Simulation summary

BaCaZn, (110) film, about 11 Å thick by HISS -> computed band gap 0.00 eV
SnTe5 [P2/m] by optB86b-vdW -> computed band gap 0.00 eV
MgCd2S3 [Immm], (010) surface, 10.7 Å film by HSE06 -> computed band gap 1.83 eV
ZnSiO3 [Pnc2] by HSE06 -> computed band gap 4.79 eV